DFT results

HSE06//r2SCAN+rVV10 gives H adsorbed on clean GaAs(110), coverage 3.0 nm⁻² (1.35 nm² cell) (remark: r2SCAN+rVV10 missed its lab check on level shifts) a shift of the vacuum level from the unmodified surface, relative to the potential deep in the slab of -0.07 eV. DD-PBE0 on HSE06 geometries predicts that a pair made of scandium replacing gallium and lithium replacing gallium (Sc_Ga–Li_Ga) in GaN (gallium nitride) (charge 0, spin 1, about Cs symmetry, nucleus: Sc with 4 N at 2.02 to 2.11 Å, part of the defect, 4.61 Å from the atom with the most spin) (remark: not checked against measurements; the sign means little, as η is near 1) has a scandium-45 quadrupole coupling constant (QCC) of -10.9 MHz. PBE0-D3(BJ)/SMD//B3LYP-D4 predicts that H3PO4-mediated Si–N bond cleavage in the Si(NHSiH3)(NH2)2-NH2 cluster model of SiN_x in water (3 further explicit waters, etchant at 1 mol/L, associative path) (remark: this method missed its lab check; in ωB97M-V/SMD it lies below a neighboring minimum, so is no barrier from that side) has a G_rel of the 2nd TS (2 H transfers, T = 25 °C, zero at isolated reactants) of -34.6 kJ/mol. LAK ΔSCF on r2SCAN geometries predicts that a Ga atom (with a share of the trapped electrons; neighbours O at 1.83, 1.88 and 1.90 Å; nearest metal In at 2.95 Å; 2.68 Å from the defect) at an O vacancy holding one H (charge -1; as H on metal; the missing O was bonded to 4 In; nearest metals In at 2.1 Å, In at 2.2 Å, In at 2.3 Å, In at 2.4 Å and Ga at 2.7 Å) in amorphous In-Ga oxide (In:Ga = 2:1) (remark: not checked against measurements; a learned potential made the glass; it may ionize in a larger cell; metals trap two of the electrons, and in HSE06 such forms are almost never as stable as charge +1; without the cell's charged background, about 0.2 eV higher per unit of positive charge) has a gallium 2p core-level binding energy minus its mean value in the film without defects of -1.01 eV. HISS gives a regular Si-Si bond with 2 added Cl atoms near the SiO2/Si(001) interface, model 2 (1.9 Å into the Si from interface 1) (remark: one site in one model; one charge is only metastable; the defect moves or rebonds away from this site; its rebonding leaves an atom further out short of a bond; its depth differs with its charge; the same calculation in HSE06 missed its lab check) an E(+2/0) − EV, with EV of Si of -0.35 eV and an E(+1/0) − EV, with EV of Si of -0.50 eV. RPBE on r2SCAN geometries gives Ta-site Re in amorphous Ta50C25N25 (mean over sites) (remark: not checked against measurements; a learned potential made the glass; sites were chosen for an easy hop of the host's atom) a dopant–vacancy pair binding energy, adjacent Ta vacancy, positive if attractive of -0.26 eV, a jump barrier into an adjacent tantalum vacancy of 1.36 eV and a ΔQ relative to Ta self-diffusion (ΔEm − Eb, vacancy mechanism, Eb > 0 for attraction) of 0.37 eV. DFT-HSE06 predicts that germanium replacing molybdenum (Ge_Mo) in hexagonal molybdenum ditelluride (with the pure elements as reservoirs) (remark: a hybrid suits this metal reservoir poorly; not checked against measurements) has an E_form at the VBM (q = +1) of 2.83 eV, an E_form at the VBM (q = -1) of 3.72 eV and an E_form at the VBM (q = -2) of 4.83 eV. RPBE//r2SCAN+rVV10 gives the etch step *TaOCl + *Cl → TaOCl2(g) (the Ta is an adatom, and takes Cl from the terrace) on Cl-covered Ta(110) (3.3 Cl atoms per nm² on the terrace) (1.23 nm² cell) (remark: not checked against measurements; a higher saddle may lie on the way) an activation barrier of 1.06 eV and an energy barrier of the back reaction from the adsorbed products of 0.07 eV. r2SCAN ΔSCF on r2SCAN+rVV10 geometries gives an N atom (bonded to N, and to O and Hf of the surface) of intact adsorbed N2O on bare monoclinic-phase HfO2 (001) substrate (coverage 0.95 per nm²) (remark: not checked against measurements; the surface is metastable, as it has a lower form) an initial-state contribution to the N 1s core-level shift relative to N bonded to N in gas-phase N2O of 1.36 eV. PBEsol ΔSCF on r2SCAN+rVV10 geometries predicts that an F atom (bonded to Si of the surface; F-surface Si 1.59 Å) of reacted ClF3 (split into Cl (on Si) and 3 × F (on Si)) on OH/H-terminated Si0.5Ge0.5(100) (OH on Si and H on Ge of each dimer, alternating sides along the row) (coverage 0.82 per nm²) (remark: one random arrangement of the alloy; other products may be lower) has a binding energy Eb of the fluorine 1s level with respect to the vacuum level of the surface without adsorbates (calibrated to one measured line) of 690.77 eV. r2SCAN ΔSCF on r2SCAN+rVV10 geometries predicts that a C atom (in C5CrO5; bonded to O and Cr; C-O 1.15 Å, C-Cr 1.83 Å) of the adsorbed product of the step Cr(CO)6 → Cr(CO)5* + CO on α-cristobalite SiO2(101) with 4.9 single silanols per nm² (coverage 0.61 per nm²) (remark: not checked against measurements; the product may have lower forms) has an initial-state effect on the carbon 1s binding-energy shift with respect to C bound to O and Cr in gas-phase Cr(CO)6 of -0.95 eV. DFT-HSE06 gives an N dangling bond + H, backed by two Si, near the interface of Si3N4 on polar GaN faces (4.6 Å into the amorphous Si3N4 from interface 2, the N face, (000-1), of GaN against Si3N4) (remark: one site in one model; a lower structure may be missing; not checked against measurements) a H binding energy relative to the gas-phase atom (positive when bound, EF midway between the VBM and CBM of GaN) of 4.47 eV and a binding energy relative to an isolated H atom with the Fermi level at the conduction band minimum of GaN (positive = bound) of 2.86 eV. ωB97M-V//ωB97X-D3(BJ) gives the addition reaction RuOF4 + SiH4 → RuH(SiH3O)F4 in the gas phase (remark: not checked against measurements; spin-contaminated; a species has a lower, rearranged form) an enthalpy of reaction at 298 K of 18.1 kJ/mol, a reaction Gibbs energy ΔrG at 100 °C and 1 bar of 52.3 kJ/mol, a reaction Gibbs energy ΔrG at 200 °C and 1 bar of 61.9 kJ/mol, a reaction Gibbs energy ΔrG at 300 °C and 1 bar of 71.3 kJ/mol and a reaction Gibbs energy ΔrG at 400 °C and 1 bar of 80.5 kJ/mol. HISS gives W on Ga's site with added H near the interface of amorphous Al2O3 on β-Ga2O3(-201) (0.3 Å into the β-Ga2O3 from interface 1) (remark: one site in one model; the passivant doesn't stay bonded at the defect; not checked against measurements) an energy released on binding a free H atom, with the defect in charge state +3 both before and after of 2.96 eV, an energy released on binding a free H atom, with the defect in charge state +2 both before and after of 2.26 eV, a binding energy (positive if bound) relative to a free H atom (Fermi level at the VBM of β-Ga2O3) of 6.15 eV and a binding energy (positive if bound) relative to a free H atom (Fermi level at mid-gap of β-Ga2O3) of 3.47 eV. transition-state theory with Eckart tunneling on ωB97M-V//ωB97X-D3(BJ) gives RhH(PF3)4 + HCl → RhCl(PF3)4 + H2 (gas-phase protonolysis) (remark: this method missed its lab check on rates) a log10 of the ratio of reaction rate to collision rate at 100 °C in the high-pressure limit of -25.2, a log10 of the ratio of reaction rate to collision rate at 200 °C in the high-pressure limit of -20.8, a log10 of the ratio of reaction rate to collision rate at 300 °C in the high-pressure limit of -17.9 and a log10 of the ratio of reaction rate to collision rate at 400 °C in the high-pressure limit of -15.8. LC-ωPBE-D3(BJ)/SMD//B3LYP-D4 gives Si-O scission by H3PO4 (aqueous, HSQ cluster model SiH2(OSiH3)-OSiH3) (3 further explicit waters, etchant at 1 mol/L, associative path) (remark: this method missed its lab check) a G_rel of the product complex (25 °C, reference: infinitely separated reactants) of 27.6 kJ/mol.